Calculated properties

compound & space group & system & theory & remark & result \\
\hline
cubic Co$_{3}$O$_{4}$ & - & neutral O monovacancy, 28-atom supercell & PBEsol & - & net spin moment of the cell 0.056 μB; largest spin moment on one atom 2.031 μB \\
sellaite (MgF$_{2}$) & - & neutral F monovacancy, 24-atom supercell & PBE+D3 & - & net spin moment of the cell 1 μB; largest spin moment on one atom 0.038 μB \\
InGaO$_{3}$ & R3c & Mo on the In site, doped with 12.5% molybdenum & PBEsol & - & net spin moment of the cell 2.926 μB \\
zinc-blende GaN & F$\bar{4}$3m & Fe on the Ga site, substituted fraction x = 1/16 & r2SCAN & - & net spin moment of the cell 5 μB; largest spin moment on one atom 3.595 μB \\
TiSiC2 & Cm & Sb substituting for Si (site 4 of 5), 20% Sb & r2SCAN & doubtful: the moment doesn't fit the electron count, so bands are partly filled on this k-mesh & net spin moment of the cell 0.833 μB; largest spin moment on one atom 0.189 μB \\
ScInN2 & R-3m & Ge substituting for N, under +1.2% of biaxial strain in the (0001) plane ({111} on the underlying cubic axes), 1 in 14 & PBEsol & doubtful: the moment doesn't fit the electron count, so bands are partly filled on this k-mesh & net spin moment of the cell 0.868 μB; largest spin moment on one atom 0.189 μB \\
demicheleite-(I) (BiSI) & Pnma & P on the S site, substituted fraction x = 1/8 & PBE+D3 & - & net spin moment of the cell 0.998 μB; largest spin moment on one atom 0.254 μB \\
Ca$_{6}$MnN$_{5}$ & P6$_{3}$/mcm & neutral Ca interstitial, 24-atom supercell & PBEsol & - & net spin moment of the cell 6.001 μB; largest spin moment on one atom 2.031 μB \\
ScInAl$_{2}$S$_{6}$ & R3 & Ge on the Al site (site 1 of 2), substituted fraction x = 1/8 & r2SCAN & - & net spin moment of the cell 0.999 μB; largest spin moment on one atom 0.195 μB \\
Sb4Se3Te3 & - & P substituting for Te (site 3 of 3) in a sheet, 1 in 6 & PBEsol & doubtful & net spin moment of the cell 0.070 μB; largest spin moment on one atom 0.006 μB \\
BaSrTi$_{2}$O$_{6}$ & I4mm & N on the O site (site 2 of 2), doped with 16.7% nitrogen & mBJ & - & net spin moment of the cell 1 μB; largest spin moment on one atom 0.585 μB \\
GeSi5N8 & Pm & neutral N vacancy (site 1 of 8), 28-atom cell & PBEsol & doubtful & net spin moment of the cell 0.978 μB \\
Cs$_{3}$SbAsI$_{9}$ & P3m1 & neutral H interstitial, 28-atom supercell & PBE & doubtful & net spin moment of the cell 0.333 μB; largest spin moment on one atom 0.057 μB \\
HfGe$_{3}$O$_{8}$ & Cmmm & N on the O site (site 1 of 3), doped with 12.5% nitrogen & PBE & - & net spin moment of the cell 1 μB; largest spin moment on one atom 0.330 μB \\
KCoO2 & I-4 & neutral O vacancy, 32-atom cell & PBE+U & - & net spin moment of the cell 0.000 μB; largest spin moment on one atom 2.832 μB \\
chalcopyrite AgGaS2 & I-42d & neutral Ag-on-Ga antisite, 32-atom cell & r2SCAN & doubtful: the moment doesn't fit the electron count, so bands are partly filled on this k-mesh & net spin moment of the cell 1.135 μB; largest spin moment on one atom 0.110 μB \\
LiCl & Immm & neutral Li interstitial, under +1.6% of biaxial strain in the (110) plane, 32-atom cell & PBEsol & - & net spin moment of the cell 1 μB; largest spin moment on one atom 0.046 μB \\
ordered In$_{0.5}$Al$_{1.5}$O$_{3}$ & R3 & N on the O site (4-fold site), doped with 8.33% nitrogen & PBE & - & net spin moment of the cell 1 μB; largest spin moment on one atom 0.565 μB \\
ordered GaSe$_{0.625}$S$_{0.375}$ & P3m1 & Zn on the Ga site (site 7 of 8), substituted fraction x = 1/24 & LDA & doubtful & net spin moment of the cell 0.000 μB; largest spin moment on one atom 0.000 μB \\
In$_{2}$Ga$_{2}$SSe$_{3}$ & P3m1 & Cd on the Ga site (site 2 of 2), substituted fraction x = 1/8 & HSE06 & doubtful & net spin moment of the cell 0.500 μB; largest spin moment on one atom 0.043 μB \\
orthorhombic tridymite (SiO$_{2}$) & C222$_{1}$ & Al on the Si site, substituted fraction x = 1/12 & r2SCAN & - & net spin moment of the cell 1 μB; largest spin moment on one atom 0.143 μB \\
ordered WS$_{0.5}$Se$_{1.5}$ & P3m1 & Bi on the S site, substituted fraction x = 1/4 & PBE+D3(BJ) & doubtful: the moment doesn't fit the electron count, so bands are partly filled on this k-mesh & net spin moment of the cell 0.592 μB; largest spin moment on one atom 0.093 μB \\
Cu2CoSnS4 & I-42m & Cr substituting for Co, 1 in 4 & WC & - & net spin moment of the cell 1 μB; largest spin moment on one atom 3.487 μB \\
Y$_{2}$GaAlO$_{6}$ & R3 & Hf on the Y site (site 1 of 2), substituted fraction x = 1/8 & PBE & - & net spin moment of the cell 1 μB; largest spin moment on one atom 0.397 μB \\